Relaxed structures from a DFT study of interstitial O near the interface of amorphous HfO2 on amorphous In3GaZn2O8

They can include metastable forms and reference structures, such as a clean host or a free molecule. Learned potentials proposed many of the starting structures, and made any amorphous part.

A periodic cell (Ga10Hf40In30O161Zn20), relaxed in HSE06:
261
Lattice="11 0 0 0 11 0 0 0 26.6804" pbc="T T T"
In 1.76 9.264 0.222
O 4.37 5.806 0.294
O 5.161 10.825 0.517
O 3.489 8.271 0.72
Ga 0.82 4.061 0.762
O 10.52 5.384 0.926
In 9.636 1.811 0.958
O 0.479 7.756 1.085
Zn 5.135 1.618 1.243
O 7.057 5.358 1.465
Zn 6.964 7.453 1.509
O 7.484 9.618 1.54
O 8.925 7.348 1.59
In 9.659 9.395 1.791
In 1.904 0.929 1.941
O 0.623 2.58 1.922
O 0.732 10.181 1.885
O 1.966 5.043 1.956
In 4.824 9.467 2.018
In 3.679 6.498 2.092
Zn 5.919 4.086 2.294
Zn 7.28 0.336 2.411
O 3.604 2.104 2.432
In 8.921 5.264 2.371
Ga 0.76 6.444 2.391
O 9.287 0.406 2.498
O 6.508 2.258 2.473
O 9.196 3.204 2.783
O 5.379 7.601 2.792
O 3.111 10.395 2.955
Zn 3.058 3.792 3.258
O 2.145 7.336 3.267
O 4.641 4.996 3.392
O 5.758 10.691 3.58
O 10.53 5.965 3.662
In 1.53 9.218 3.699
Zn 4.184 0.805 3.905
O 10.28 9.093 3.894
Zn 7.776 2.455 3.969
In 0.025 3.345 4.013
O 0.676 1.272 4.322
O 7.933 5.626 4.266
In 9.952 0.113 4.539
O 1.883 3.971 4.746
In 5.779 6.537 4.656
In 9.248 7.382 4.671
O 8.004 0.661 4.925
O 7.28 8.083 4.86
In 6.624 9.908 5.348
O 3.469 1.312 5.552
O 7.08 3.085 5.684
O 9.822 3.664 5.651
O 3.837 6.883 5.679
O 1.841 9.271 5.748
Ga 8.109 4.642 5.867
In 2.606 5.24 6.218
In 1.524 1.098 6.275
O 4.731 9.693 6.343
O 6.325 5.495 6.357
O 10.644 0.007 6.541
Ga 3.346 8.443 6.521
O 9.897 7.902 6.557
In 7.626 1.413 6.944
Zn 5.514 3.581 6.888
Ga 4.256 0.385 6.955
Zn 0.315 9.145 6.985
O 7.445 10.352 7.21
O 5.572 1.56 7.41
O 3.838 4.247 7.499
O 8.819 5.287 7.467
O 1.023 5.487 7.479
In 10.579 3.949 7.676
O 2.723 0.259 7.932
O 0.846 2.227 7.931
Ga 9.147 7.024 7.946
O 9.075 2.291 8.068
Zn 6.364 6.041 8.175
O 2.81 8.089 8.253
In 10.293 0.558 8.579
O 7.535 7.542 8.737
O 6.334 4.071 8.816
O 0.468 9.745 8.87
Zn 1.471 6.699 8.973
In 7.034 9.651 9.096
O 10.412 7.001 9.29
Zn 5.433 1.323 9.434
Zn 2.126 1.912 9.373
In 4.301 4.455 9.547
In 2.6 9.763 9.54
O 5.028 10.388 9.57
O 7.299 1.245 9.736
In 8.023 3.345 9.75
O 9.034 10.031 9.742
O 10.033 4.218 9.794
O 5.263 6.407 9.829
O 3.983 2.445 9.892
O 2.653 5.64 10.248
Ga 10.496 8.784 10.263
O 10.422 1.188 10.526
O 1.323 8.024 10.715
O 2.311 0.431 10.752
Ga 9.793 5.89 10.778
In 6.995 7.04 10.99
In 3.765 7.168 11.129
O 1.644 2.951 11.19
O 8.004 5.257 11.163
O 6.644 9.059 11.163
In 8.524 0.574 11.263
O 9.158 7.649 11.322
O 3.575 9.135 11.524
Ga 5.162 10.121 11.537
In 10.606 3.019 11.588
O 8.511 2.699 11.773
Zn 0.752 0.374 11.857
In 3.555 1.912 11.929
O 4.037 4.061 12.111
In 2.025 4.773 12.109
O 10.79 9.678 12.083
O 5.419 0.879 12.217
O 10.868 5.224 12.166
O 5.394 6.748 12.543
In 1.308 8.312 12.786
Zn 8.039 4.205 12.906
O 8.055 10.693 13.035
In 9.107 8.789 13.078
O 10.818 1.51 13.162
O 2.587 6.588 13.166
Ga 4.963 5.097 13.272
O 2.613 1.009 13.569
O 5.197 9.859 13.667
O 6.386 4.104 13.802
O 10.685 7.485 13.856
O 1.223 3.928 13.95
Zn 5.859 8.051 13.982
O 7.718 7.737 14.092
Hf 6.351 0.424 14.211
Zn 3.37 10.37 14.335
O 9.191 4.592 14.417
Hf 10.963 5.576 14.369
O 2.228 8.774 14.64
Zn 9.78 0.741 14.708
Hf 1.183 2.03 14.689
O 4.311 5.314 15.006
O 5.206 1.942 15.094
Hf 3.121 7.008 15.344
O 8.061 0.481 15.391
O 0.483 10.959 15.393
Zn 8.282 6.739 15.58
O 10.441 2.452 15.674
O 4.88 7.99 15.676
Hf 5.817 3.918 15.775
O 1.476 5.916 15.816
O 2.456 2.396 16.23
O 9.998 5.967 16.246
O 5.85 10.781 16.178
O 3.109 10.733 16.288
O 7.477 2.833 16.395
Hf 9.251 3.881 16.441
O 6.942 5.474 16.389
Hf 1.363 9.754 16.685
Hf 4.33 1.233 16.842
O 7.631 7.966 17.064
O 2.457 7.848 17.249
Hf 5.799 8.958 17.203
Hf 7.773 0.946 17.32
O 4.657 3.416 17.339
O 10.78 8.313 17.384
O 0.125 4.142 17.601
Hf 0.633 6.439 17.634
O 9.458 10.719 17.672
Hf 2.003 3.343 17.906
O 8.63 4.69 18.219
O 5.928 1.295 18.316
O 9.233 2.112 18.253
Hf 9.029 8.841 18.348
Hf 7.074 6.051 18.352
O 5.303 7.426 18.442
O 4.485 9.929 18.526
O 7.208 10.054 18.523
O 1.273 10.705 18.474
O 3.349 1.92 18.672
O 2.171 5.21 18.704
O 0.882 2.168 19.124
Hf 10.469 0.603 19.233
O 5.974 4.836 19.327
Hf 5.23 3.024 19.44
Hf 10.041 3.717 19.442
Hf 3.627 8.194 19.419
O 10.688 5.922 19.509
O 8.343 7.219 19.497
O 1.518 7.767 19.773
O 10.015 9.526 19.995
Hf 5.887 10.739 20.033
Hf 2.481 0.717 20.082
O 6.818 2.454 20.493
Hf 1.537 5.817 20.63
O 3.635 6.577 20.636
O 4.498 1.074 20.72
O 9.816 1.988 20.719
O 8.707 4.537 20.741
O 2.704 9.768 20.758
O 5.045 9.073 20.914
O 0.622 0.23 21.001
O 0.483 4.037 21.032
O 4.292 3.733 21.142
Hf 9.304 6.377 21.139
Hf 0.697 9.124 21.197
O 7.308 10.659 21.384
O 2.284 1.972 21.696
O 0.114 7.014 21.893
Hf 7.471 3.492 21.994
Hf 0.314 2.188 22.079
O 8.052 7.655 22.091
Hf 4.412 5.548 22.212
O 6.425 5.246 22.374
O 2.271 5.685 22.535
Hf 4.135 2.197 22.639
Hf 3.884 9.211 22.617
Hf 8.2 9.575 22.692
O 1.952 8.621 22.837
O 10.218 9.425 22.798
O 4.208 0.106 23.132
O 8.888 5.409 23.084
O 6.163 2.37 23.219
O 8.824 2.674 23.336
O 4.752 7.439 23.252
O 4.053 4.104 23.63
O 0.567 0.712 23.712
O 0.391 3.277 23.822
Hf 7.306 6.617 23.777
Hf 1.32 6.913 23.796
O 7.319 8.639 24.288
O 8.628 10.954 24.252
O 3.141 1.872 24.513
Hf 9.675 4.228 24.58
Hf 10.493 10.279 24.694
Hf 7.43 1.743 24.752
O 6.179 0.08 24.879
O 10.948 5.93 24.91
O 3.769 9.288 24.876
O 5.766 5.898 24.95
O 2.813 6.362 25.044
Hf 1.161 1.921 25.242
O 0.599 8.528 25.232
Hf 4.188 0.238 25.265
Hf 3.711 4.513 25.533
O 8.442 6.222 25.495
O 8.001 3.538 25.561
Hf 4.535 7.486 25.584
O 5.537 2.182 25.998
Hf 7.295 9.89 26.123
O 10.909 0.558 26.213
O 10.576 3.113 26.22
O 2.132 3.564 26.245
O 9.316 9.146 26.229
Zn 6.878 4.946 26.279
Hf 10.069 7.127 26.373
O 5.249 3.498 26.545
O 2.459 0.345 26.55
O 7.999 0.897 26.647
O 6.106 8.246 26.586

A periodic cell (Ga10Hf40In30O161Zn20, charge -1, net moment 1 μB), relaxed in HSE06:
261
Lattice="11 0 0 0 11 0 0 0 26.6804" pbc="T T T"
O 5.266 3.402 0.093
O 4.114 5.905 0.269
In 1.68 9.304 0.337
O 4.834 0.063 0.562
Ga 0.869 4.291 0.592
O 3.481 8.38 0.728
In 9.668 1.943 0.957
O 10.342 5.511 0.957
Zn 4.854 1.858 1.159
O 0.234 7.913 1.204
O 7.013 5.513 1.41
O 7.434 9.723 1.425
Zn 6.914 7.618 1.638
In 9.633 9.432 1.839
O 0.525 2.794 1.907
O 1.888 5.164 1.947
O 0.716 10.326 1.928
Zn 5.791 4.151 2.016
Zn 7.209 0.524 2.129
In 3.602 6.617 2.126
In 4.711 9.635 2.063
In 1.674 1.11 2.383
In 8.802 5.322 2.424
Ga 0.631 6.504 2.407
O 8.725 7.544 2.387
O 9.239 0.471 2.466
O 3.443 2.207 2.533
O 6.331 2.3 2.499
O 9.058 3.253 2.795
O 5.28 7.742 2.817
O 3.041 10.504 3.099
O 2.03 7.427 3.24
Zn 2.994 3.947 3.272
O 4.618 5.084 3.301
O 5.759 10.78 3.54
O 10.52 5.851 3.713
In 1.477 9.287 3.786
Zn 4.251 0.958 3.904
Zn 7.607 2.485 3.952
In 10.929 3.608 3.99
O 10.305 9.239 3.988
O 0.629 1.402 4.3
O 7.847 5.638 4.324
In 9.879 0.247 4.518
In 9.101 7.489 4.55
In 5.719 6.54 4.663
O 1.841 4.031 4.785
O 7.94 0.716 4.953
O 7.136 8.092 5.003
In 6.569 9.973 5.322
O 3.435 1.37 5.554
O 7.022 3.102 5.719
O 9.77 3.684 5.69
O 3.771 6.899 5.672
O 1.812 9.279 5.822
Ga 8.052 4.656 5.896
In 1.492 1.194 6.272
In 2.567 5.267 6.272
O 4.684 9.732 6.339
O 6.229 5.487 6.384
O 10.632 0.088 6.513
O 9.82 7.901 6.485
Ga 3.326 8.459 6.547
Ga 4.204 0.415 6.947
Zn 5.459 3.592 6.905
Zn 0.205 9.176 6.927
In 7.59 1.439 6.963
O 7.403 10.377 7.212
O 5.529 1.569 7.426
O 3.777 4.233 7.541
O 8.742 5.292 7.513
O 0.979 5.521 7.518
In 10.535 3.979 7.691
O 2.681 0.306 7.94
O 0.819 2.272 7.948
Ga 9.111 7.043 7.905
O 9.046 2.301 8.095
Zn 6.351 6.046 8.183
O 2.85 8.084 8.293
In 10.281 0.577 8.57
O 7.512 7.557 8.743
O 6.307 4.067 8.841
O 0.432 9.745 8.832
Zn 1.454 6.728 8.998
In 7.002 9.655 9.085
O 10.363 7.018 9.271
Zn 5.407 1.31 9.433
Zn 2.117 1.92 9.371
In 2.575 9.772 9.524
In 4.293 4.451 9.573
O 4.984 10.38 9.587
O 9.01 10.034 9.74
O 7.269 1.246 9.752
In 8 3.349 9.767
O 10.021 4.22 9.808
O 5.264 6.402 9.847
O 3.97 2.439 9.908
Ga 10.468 8.788 10.243
O 2.65 5.651 10.262
O 10.412 1.184 10.525
O 1.289 8.031 10.691
O 2.298 0.422 10.75
Ga 9.787 5.893 10.772
In 7.002 7.043 10.985
In 3.782 7.168 11.137
O 1.639 2.945 11.192
O 7.999 5.254 11.176
O 6.617 9.055 11.155
In 8.51 0.566 11.257
O 9.149 7.648 11.331
Ga 5.138 10.111 11.547
In 10.602 3.014 11.593
O 3.542 9.125 11.562
O 8.509 2.69 11.781
Zn 0.742 0.366 11.851
In 3.555 1.901 11.931
O 4.044 4.053 12.111
In 2.027 4.766 12.106
O 10.79 9.671 12.082
O 5.412 0.862 12.233
O 10.87 5.224 12.162
O 5.41 6.731 12.556
In 1.327 8.315 12.768
Zn 8.048 4.2 12.916
O 8.057 10.675 13.027
In 9.128 8.779 13.091
O 10.83 1.497 13.164
O 2.592 6.577 13.156
Ga 4.98 5.075 13.278
O 2.627 0.993 13.567
O 5.215 9.835 13.672
O 6.394 4.071 13.808
O 1.234 3.91 13.945
O 10.711 7.481 13.857
Zn 5.885 8.03 13.987
O 7.745 7.731 14.115
Hf 6.375 0.392 14.219
Zn 3.389 10.357 14.329
O 9.213 4.58 14.415
Hf 10.986 5.569 14.368
O 2.253 8.757 14.627
Zn 9.813 0.707 14.712
Hf 1.206 2.013 14.691
O 4.331 5.284 15.012
O 5.237 1.906 15.109
Hf 3.144 6.986 15.33
O 8.098 0.431 15.394
O 0.52 10.931 15.391
Zn 8.317 6.706 15.582
O 10.46 2.418 15.665
O 4.911 7.957 15.68
Hf 5.838 3.879 15.789
O 1.505 5.884 15.801
O 2.484 2.348 16.228
O 10.036 5.934 16.249
O 5.888 10.738 16.183
O 3.151 10.697 16.284
O 7.511 2.795 16.387
Hf 9.285 3.852 16.435
O 6.98 5.432 16.382
Hf 1.409 9.71 16.672
Hf 4.376 1.186 16.862
O 7.67 7.916 17.079
O 2.483 7.804 17.205
Hf 5.835 8.916 17.206
Hf 7.823 0.908 17.323
O 4.661 3.377 17.343
O 10.822 8.27 17.381
O 0.189 4.096 17.592
Hf 0.699 6.407 17.641
O 9.511 10.665 17.674
Hf 2.068 3.296 17.909
O 9.284 2.06 18.238
O 8.676 4.641 18.212
O 5.988 1.268 18.327
Hf 7.127 6.002 18.347
O 5.341 7.367 18.439
Hf 9.082 8.791 18.354
O 4.53 9.887 18.523
O 7.261 10.013 18.511
O 1.342 10.637 18.47
O 3.402 1.86 18.681
O 2.254 5.17 18.708
O 0.944 2.103 19.104
Hf 10.544 0.536 19.227
O 6.009 4.791 19.293
Hf 10.094 3.645 19.428
Hf 5.25 3.003 19.49
O 10.739 5.858 19.49
O 8.399 7.162 19.5
Hf 3.709 8.123 19.457
O 1.588 7.699 19.718
O 10.076 9.454 20.008
Hf 5.967 10.706 20.024
Hf 2.559 0.631 20.085
O 6.847 2.454 20.526
Hf 1.579 5.752 20.626
O 4.571 1.019 20.717
O 9.895 1.893 20.689
O 8.759 4.465 20.723
O 3.666 6.618 20.825
O 2.788 9.682 20.76
O 5.157 9.025 20.86
O 0.707 0.147 20.991
O 0.519 3.954 20.994
Hf 9.362 6.312 21.127
O 4.34 3.699 21.204
Hf 0.789 9.023 21.2
O 7.398 10.633 21.372
O 2.367 1.886 21.702
O 0.169 6.982 21.831
Hf 7.484 3.522 22.018
Hf 0.395 2.102 22.055
O 8.152 7.616 22.083
O 6.372 5.195 22.398
O 2.181 5.446 22.514
Hf 4.356 5.539 22.478
Hf 4.223 2.119 22.648
Hf 4.035 9.075 22.588
Hf 8.336 9.528 22.634
O 2.099 8.432 22.794
O 10.341 9.418 22.811
O 8.768 5.292 23.049
O 4.29 10.974 23.095
O 8.933 2.58 23.246
O 5.188 7.441 23.194
O 6.262 2.299 23.271
O 0.666 0.675 23.707
O 4.173 3.923 23.707
Hf 7.25 6.636 23.744
O 0.492 3.206 23.784
Hf 1.513 6.779 23.855
O 7.416 8.68 24.233
O 8.697 10.904 24.266
Hf 9.755 4.109 24.434
O 10.761 5.96 24.478
O 3.342 6.231 24.498
O 3.303 1.781 24.555
Hf 7.591 1.663 24.684
Hf 10.62 10.277 24.704
O 3.853 9.109 24.781
O 6.188 0.177 25.034
O 5.851 5.794 25.065
Hf 4.13 0.045 25.23
O 0.679 8.526 25.216
Hf 1.259 1.887 25.284
O 8.074 3.492 25.459
O 8.481 6.358 25.499
Hf 3.939 4.348 25.644
Hf 4.611 7.427 25.665
O 1.191 6.045 25.964
Hf 7.433 9.851 26.032
O 2.278 0.137 26.187
O 10.803 0.688 26.172
O 10.661 3.262 26.166
Hf 10.26 7.067 26.194
O 2.274 3.447 26.315
Zn 7.132 4.958 26.271
O 9.401 9.107 26.263
O 6.197 8.269 26.524
O 7.992 1.001 26.661

A periodic cell (Ga10Hf40In30O161Zn20, charge -1, net moment 1 μB), relaxed in HSE06:
261
Lattice="11 0 0 0 11 0 0 0 26.6804" pbc="T T T"
O 7.929 0.973 0.007
In 1.768 9.11 0.231
O 4.25 5.649 0.313
O 5.069 0.006 0.527
Ga 0.855 4.067 0.767
O 10.529 5.411 0.925
O 3.612 8.349 0.887
In 9.649 1.829 0.955
Zn 5.159 1.861 1.108
O 0.342 7.824 1.133
O 7.027 5.29 1.45
Zn 6.893 7.388 1.431
O 7.289 9.644 1.525
O 8.838 7.361 1.59
In 1.955 0.913 1.842
In 9.63 9.391 1.783
O 0.618 2.558 1.923
O 0.749 10.201 1.873
O 1.929 5.059 1.991
In 4.924 9.534 2.043
In 3.681 6.517 2.106
Zn 7.239 0.418 2.312
In 8.908 5.279 2.346
O 3.594 2.156 2.386
Ga 0.715 6.463 2.379
O 9.242 0.381 2.478
Zn 5.951 4.133 2.496
O 6.46 2.289 2.556
O 9.188 3.21 2.773
O 5.413 7.581 2.819
O 3.139 10.453 2.962
Zn 3.016 3.806 3.242
O 2.106 7.356 3.246
O 4.593 5.018 3.469
O 5.78 10.751 3.615
O 10.493 5.98 3.661
In 1.557 9.263 3.665
Zn 4.204 0.893 3.856
O 10.264 9.101 3.883
Zn 7.8 2.439 3.99
In 0.015 3.342 3.999
O 7.894 5.623 4.246
O 0.634 1.294 4.353
In 9.947 0.103 4.528
In 5.771 6.575 4.679
In 9.236 7.396 4.66
O 1.862 3.969 4.758
O 7.287 8.096 4.93
O 8.028 0.683 4.964
In 6.631 9.938 5.349
O 3.462 1.333 5.53
O 9.808 3.683 5.642
O 7.073 3.097 5.696
O 3.82 6.9 5.687
O 1.838 9.293 5.732
Ga 8.099 4.657 5.857
In 2.601 5.247 6.206
In 1.516 1.109 6.264
O 4.731 9.7 6.346
O 6.317 5.507 6.364
O 10.638 0.001 6.55
Ga 3.335 8.465 6.513
O 9.906 7.897 6.553
Ga 4.248 0.401 6.919
Zn 5.507 3.59 6.875
In 7.623 1.427 6.959
Zn 0.316 9.149 6.974
O 7.437 10.365 7.225
O 5.563 1.566 7.407
O 3.833 4.253 7.494
O 8.809 5.293 7.467
O 1.024 5.486 7.482
In 10.573 3.954 7.665
O 2.728 0.271 7.922
O 0.841 2.231 7.931
Ga 9.147 7.028 7.939
O 9.077 2.299 8.08
Zn 6.368 6.043 8.18
O 2.805 8.098 8.247
In 10.296 0.556 8.575
O 7.538 7.543 8.745
O 6.332 4.072 8.819
O 0.474 9.742 8.873
Zn 1.472 6.701 8.969
In 7.03 9.647 9.099
O 10.408 7 9.288
Zn 5.424 1.314 9.42
Zn 2.127 1.913 9.364
In 4.301 4.454 9.537
In 2.611 9.77 9.529
O 5.02 10.382 9.583
O 7.291 1.246 9.739
O 9.033 10.026 9.745
In 8.021 3.345 9.752
O 10.032 4.218 9.794
O 5.263 6.409 9.832
O 3.982 2.444 9.892
O 2.655 5.633 10.244
Ga 10.5 8.78 10.259
O 10.421 1.183 10.524
O 2.312 0.429 10.746
O 1.322 8.008 10.714
Ga 9.794 5.886 10.775
In 6.996 7.036 10.992
In 3.762 7.162 11.133
O 1.643 2.945 11.185
O 8.003 5.253 11.168
O 6.642 9.054 11.167
In 8.522 0.569 11.26
O 9.158 7.644 11.323
O 3.57 9.13 11.528
Ga 5.16 10.114 11.545
In 10.606 3.012 11.588
O 8.511 2.693 11.773
Zn 0.754 0.367 11.852
In 3.557 1.905 11.926
O 4.036 4.05 12.116
In 2.025 4.763 12.105
O 10.795 9.669 12.081
O 5.419 0.873 12.224
O 10.869 5.217 12.164
O 5.396 6.736 12.545
In 1.31 8.302 12.782
Zn 8.037 4.197 12.909
O 8.062 10.687 13.035
In 9.112 8.782 13.077
O 10.819 1.498 13.159
O 2.591 6.575 13.157
Ga 4.962 5.087 13.277
O 2.613 0.999 13.564
O 5.201 9.848 13.665
O 6.384 4.091 13.804
O 1.22 3.912 13.944
O 10.687 7.475 13.854
Zn 5.863 8.039 13.982
O 7.723 7.725 14.088
Hf 6.353 0.414 14.219
Zn 3.372 10.361 14.333
O 9.195 4.574 14.415
Hf 10.964 5.563 14.366
O 2.237 8.761 14.627
Zn 9.783 0.721 14.706
Hf 1.184 2.015 14.693
O 4.311 5.302 15.01
O 5.209 1.928 15.097
Hf 3.119 6.999 15.344
O 8.065 0.463 15.394
O 0.488 10.94 15.387
Zn 8.287 6.727 15.578
O 10.439 2.431 15.668
O 4.885 7.974 15.672
Hf 5.819 3.905 15.782
O 1.476 5.899 15.803
O 2.452 2.377 16.233
O 10.001 5.95 16.242
O 5.847 10.763 16.175
O 3.114 10.718 16.284
O 7.48 2.818 16.393
Hf 9.258 3.864 16.445
O 6.947 5.462 16.382
Hf 1.368 9.737 16.691
Hf 4.335 1.215 16.85
O 7.641 7.95 17.061
O 2.45 7.832 17.225
Hf 5.805 8.936 17.201
Hf 7.786 0.933 17.326
O 4.648 3.394 17.332
O 10.785 8.297 17.376
O 0.136 4.121 17.595
Hf 0.639 6.418 17.633
O 9.469 10.707 17.671
Hf 2.02 3.326 17.917
O 9.242 2.102 18.247
O 8.637 4.678 18.214
O 5.945 1.279 18.32
Hf 7.088 6.044 18.349
O 5.314 7.412 18.441
Hf 9.045 8.828 18.351
O 4.49 9.907 18.526
O 7.217 10.035 18.509
O 1.291 10.693 18.468
O 3.362 1.889 18.674
O 2.173 5.203 18.692
O 0.899 2.151 19.126
Hf 10.487 0.586 19.237
O 5.972 4.824 19.288
Hf 5.247 3.015 19.446
Hf 10.05 3.708 19.447
O 10.682 5.91 19.495
O 8.344 7.219 19.505
Hf 3.64 8.17 19.452
O 1.533 7.763 19.765
O 10.042 9.514 19.982
Hf 5.888 10.702 20.019
Hf 2.497 0.685 20.093
O 6.829 2.487 20.516
Hf 1.518 5.824 20.63
O 3.648 6.554 20.644
O 4.523 1.042 20.715
O 9.834 1.966 20.707
O 8.72 4.535 20.738
O 2.717 9.741 20.774
O 5.064 9.04 20.923
O 0.64 0.215 21.001
O 0.482 4.016 21.027
O 4.289 3.699 21.119
Hf 9.292 6.385 21.165
Hf 0.706 9.095 21.237
O 7.316 10.662 21.355
O 2.307 1.941 21.714
O 0.089 7.047 21.869
Hf 7.49 3.525 22.017
Hf 0.329 2.162 22.079
O 8.028 7.646 22.106
Hf 4.362 5.498 22.255
O 6.394 5.234 22.372
O 2.227 5.672 22.492
Hf 4.177 2.143 22.622
Hf 3.92 9.153 22.654
Hf 8.192 9.569 22.667
O 10.193 9.502 22.761
O 1.987 8.577 22.872
O 4.163 0.078 23.123
O 8.83 5.39 23.093
O 6.213 2.37 23.257
O 8.889 2.659 23.304
O 4.809 7.351 23.277
O 4.088 3.982 23.586
O 0.602 0.696 23.726
O 0.452 3.261 23.817
Hf 7.219 6.621 23.811
Hf 1.407 6.878 23.937
O 8.578 10.983 24.236
O 7.28 8.686 24.265
Hf 9.74 4.227 24.544
O 3.262 1.9 24.613
Hf 7.506 1.753 24.738
O 3.008 5.81 24.73
Hf 10.437 10.316 24.703
O 3.977 9.235 24.822
O 6.144 0.226 24.943
O 10.944 5.897 24.925
O 5.768 5.742 25.007
O 0.272 8.521 25.159
Hf 4.155 0.142 25.278
Hf 1.173 1.918 25.26
O 8.395 6.296 25.484
O 8.12 3.529 25.552
Hf 3.939 4.106 25.585
Hf 4.424 7.314 25.626
O 2.335 7.419 25.672
Hf 7.206 9.88 26.113
O 10.839 0.624 26.204
O 10.641 3.152 26.21
O 5.469 3.038 26.307
Zn 6.826 4.73 26.309
Hf 10.001 7.156 26.331
O 9.199 9.234 26.302
O 2.371 0.202 26.447
O 2.222 3.416 26.374
O 6.059 8.193 26.511
